Simulation summary

crystal, space group, method, result, lab value
Mn1 O2, I4/m, hybrid DFT (HSE06), theoretical Eg (direct) 3.15 eV; crystallographic density Dx 4.34 g cm⁻³, "density = 4.21 g/cm³ (α); Mn1 O2 (β, P42/mnm): band gap = 0.26 eV"
Au3 F4 Ir1 O1, P-1, r2SCAN+rVV10, V/N 14.5 Å3/atom, -